Within r2SCAN, Cu2Ag3Au2 (space group Cmmm) is found to have a (ρλ)_max (worst transport axis) of 12.8 ×10⁻¹⁶ Ω m².
Within r2SCAN, Sr12Au5In (space group Immm) is found to have a (ρλ)_max (worst transport axis) of 62.0 ×10⁻¹⁶ Ω m².
Within r2SCAN, Ti2PdPtCu2In2 (space group P-4m2) is found to have a (ρλ)_max (worst transport axis) of 24.0 ×10⁻¹⁶ Ω m².
Within r2SCAN, Pd4CuZn8 (space group Pmm2) is found to have a (ρλ)_max (worst transport axis) of 17.5 ×10⁻¹⁶ Ω m².
Within r2SCAN, ZrFeIr4Zn2 (space group P4/mmm) is found to have a (ρλ)_max (worst transport axis) of 25.8 ×10⁻¹⁶ Ω m² and a degree of transport spin polarisation of 52 %.
Within r2SCAN, Y3ScCu4 (space group P4/mmm) is found to have a (ρλ)_max (worst transport axis) of 16.8 ×10⁻¹⁶ Ω m².
V2WCr (space group Immm) was studied in r2SCAN, where its (ρλ)_max (worst transport axis) equals 7.26 ×10⁻¹⁶ Ω m².
La2Ni4AgSn3 (space group P-4m2) was studied in r2SCAN, where its (ρλ)_max (worst transport axis) equals 25.5 ×10⁻¹⁶ Ω m².
Within r2SCAN, Mn2Ni9Ir (space group P4/mmm) is found to have a (ρλ)_max (worst transport axis) of 13.7 ×10⁻¹⁶ Ω m² and a degree of transport spin polarisation of 55 %.
Within r2SCAN, La2Ir4GaP3 (space group P-4m2) is found to have a (ρλ)_max (worst transport axis) of 37.3 ×10⁻¹⁶ Ω m².
Within r2SCAN, Sc4SiCSb (space group Cmcm) is found to have a (ρλ)_max (worst transport axis) of 27.8 ×10⁻¹⁶ Ω m².
Within r2SCAN, Y2MgZr3N6 (space group C2/m) is found to have a (ρλ)_max (worst transport axis) of 17.7 ×10⁻¹⁶ Ω m².
Within r2SCAN, SrIn (space group I4/mmm) is found to have a (ρλ)_max (worst transport axis) of 43.9 ×10⁻¹⁶ Ω m².
CuPS3 (space group C2/m) was studied in r2SCAN+rVV10, where its (ρλ)_max (worst transport axis) equals 124 ×10⁻¹⁶ Ω m² and its degree of transport spin polarisation equals -54 %.
Within r2SCAN, Pd7ZnAs2 (space group I4/mmm) is found to have a (ρλ)_max (worst transport axis) of 18.0 ×10⁻¹⁶ Ω m².
Within r2SCAN, Ta4ZnC3 (space group P63/mmc) is found to have a (ρλ)_max (worst transport axis) of 166 ×10⁻¹⁶ Ω m².